Calculated properties

compound  space group  case  theory  remark  result  lab value
monoclinic Ca3Cd2P4 (calcium cadmium phosphide)  C2/m  -  SevenNet-0 (machine-learned potential)  -  cell volume per atom 22.7 A^3/atom  -
tetragonal Y2VAsO8  I-4m2  -  revTPSS  doubtful: it includes the strain energy of another functional's geometry  excess enthalpy over a mechanical mixture of I41/amd YVO4 and I41/amd YAsO4 -0.298 meV atom⁻¹  -
cubic NbCo4Al intermetallic  F-43m  +0.75% uniaxial strain along [001]  HSE06  -  cell volume per atom 11.7 A^3/atom  -
luzonite-type In0.75Ga0.25As  P-43m  -  r²SCAN  -  min. optical phonon freq. at Γ (imag. as negative) 54.40 cm^-1; directionally averaged lattice thermal conductivity κL at 300 K 17.58 W/(m·K); average lattice thermal conductivity of the isotopically pure crystal at 300 K 17.62 W/(m·K)  In0.75Ga0.25As (alloy, F-43m): thermal conductivity 0.08 W/(cm K) (polycrystal, 300 K)
Ge3SeS5  P3m1  on the lattice of Pt3SeS5  LDA  -  mean density of states in a window of roughly ±0.2 eV centred on EF 0.138 states/eV per atom  -
hexagonal KLuO2 (potassium lutetium oxide)  P63/mmc  +6.75% shear strain between [1-100] and [11-20]  r²SCAN  -  energy relative to the unstrained structure 17.15 meV atom⁻¹; shear stress 5.342 GPa  -
trigonal Ti2Sn2PtS10 (titanium tin platinum sulfide)  P-3m1  -  rev-vdW-DF2  -  calculated direct band gap 0.420 eV  -
tetragonal ZrZnBi intermetallic  I4/mmm  -  r2SCAN+D3(BJ)+SOC  -  calculated VBM–CBM gap 0.00 eV  -
orthorhombic AgSn4 intermetallic  Ccce  -  LDA  doubtful  mean density of states in a window of roughly ±0.2 eV centred on EF 0.474 states/eV per atom  -
tetragonal CaIrAl4Si2 (calcium iridium aluminum silicide)  P4/mmm  -  PBEsol  -  bulk resistivity at room temperature 29.3 μΩ·cm  -
trigonal B3PAsSb  P3m1  -  PET-MAD-S 1.6 (machine-learned potential)  -  bulk modulus B 134 GPa  -
trigonal LuInW2O8 (lutetium indium tungsten oxide)  P-3m1  -  HSE06  -  cell volume per atom 19.7 A^3/atom  -
orthorhombic SrCaZnAs2 (strontium calcium zinc arsenide)  Cmc21  +1.6% biaxial strain in the (100) plane  PBEsol  -  energy relative to the unstrained structure 3.313 meV atom⁻¹; average in-plane stress (tensile positive) 1.344 GPa  -
monoclinic Ba3Mg2As4 (barium magnesium arsenide)  C2/m  -  HSE06  -  cell volume per atom 29.6 A^3/atom  -
TiSe2  P63mc  +0.8% biaxial strain in the (0001) plane  r²SCAN  -  mean density of states in a window of roughly ±0.2 eV centred on EF 0.254 states/eV per atom  -
rhombohedral Ni3C  -  -  PBEsol  -  mean density of states in a window of roughly ±0.2 eV centred on EF 0.650 states/eV per atom  -